1. non-crystalline Ga-Zn oxide of metal composition Ga:Zn = 1:5, O atom (bonded to 4 Zn; 3.38 Å from the defect) at interstitial H (charge +1; as a hydroxyl; nearest metals Ga at 2.3 Å, Zn at 2.6 Å, Ga at 2.7 Å, Zn at 2.9 Å and Zn at 3.1 Å): DFT (r2SCAN) (remark: such values missed their lab check; a learned potential made the glass) NQCC C_Q for ¹⁷O -1.58 MHz, EFG asymmetry parameter η 0.83
2. wurtzite-type GaN, (0001) film, biaxial in-plane strain of +2%: HSE06 on r2SCAN+rVV10 geometries (remark: this method missed its lab check) calculated Eg 3.00 eV
3. Cu in Fm-3m, S on Cu's site at the 1/2⟨110⟩ 60° dislocation, Burgers vector 1/2⟨110⟩, line along ⟨110⟩, glide plane (111), one defect per 7.6 Å of line: RPBE on PBEsol geometries (remark: the same calculation in r2SCAN missed its lab check) defect–dislocation interaction energy, with attraction counted as positive 0.21 eV
4. PdGa in No. 198, r2SCAN-optimized geometry: PBEsol + Boltzmann transport with a constant mean free path (remark: not checked against measurements) three-axis-averaged transverse orbital Δρ/ρ(0) at Bℓ = 100 T nm (ℓ the mean free path) 1.7 %, three-axis-averaged transverse orbital Δρ/ρ(0) at Bℓ = 1000 T nm (ℓ the mean free path) 64 %, orbital Δρ/ρ (B ∥ I, three-axis average, Bℓ = 100 T nm) 0.65 %, orbital Δρ/ρ (B ∥ I, three-axis average, Bℓ = 1000 T nm) 15 %
5. overall reaction MoF5(g) + (13/4) SiH4(g) = MoSi2(s) + (5/4) SiF4(g) + (13/2) H2(g): optB88-vdW//rev-vdW-DF2 (remark: this method missed its lab check, putting depositions too far uphill) reaction energy (electronic) -7.04 eV, reaction free energy ΔG(T = 200 °C, pi = 1 bar for each gas) -8.55 eV, reaction free energy ΔG(T = 300 °C, pi = 1 bar for each gas) -8.83 eV, reaction free energy ΔG(T = 400 °C, pi = 1 bar for each gas) -9.13 eV
6. polar o-phase (Pca21) Hf0.25Zr0.75O2 containing uncompensated O vacancies at a site concentration of 1.56%, zero stress, one Zr24Hf8O63 SQS supercell, coherent switching, oxygen moving across the cation planes, Pbcm pathway: r2SCAN+rVV10 mean distance moved by the anions relative to the cations 0.692 angstrom, effective charge of an anion over its travel -2.03 e
7. amorphous SiOCN with 11 at.% H (Si40O40N18C10H14 model), reaction Si-N + HCl → Si-Cl + H-N of one molecule with one Si-N bond, one representative scissile bond of 1.81 Å making angles of 106° and 127° at N, first shells: 2 O and 2 N around the attacked Si, 3 Si around the leaving N: r2SCAN+rVV10 (remark: barely checked against measurements; the glass is a bond-switching model; probably about 0.2 eV too low, to judge by coupled cluster on molecules) TS energy (relative to the isolated molecule and bare glass) 1.41 eV, ΔE‡ relative to the molecule's lowest minimum beside the bond 1.49 eV
8. a shorted capacitor of polar (Pca21) Hf0.5Zr0.5O2 (111) between Ru(0001) electrodes, 6 cation planes thick, ordered alloy, hcp Ru strained to fit the film, abrupt single-domain model, polarization counted from cubic fluorite, with 1/2 O removed and 1/2 F added for each outermost cation at its top interface, polarized toward the top interface: r2SCAN+rVV10 (remark: the same calculation in HSE06 missed its lab check) electron injection barrier at the electrode from which the polarization points away 1.78 eV, electron barrier Φe at the interface with positive bound polarization charge 1.89 eV, hole injection barrier at the electrode from which the polarization points away 2.78 eV, hole Schottky barrier height with polarization pointing toward the interface 2.67 eV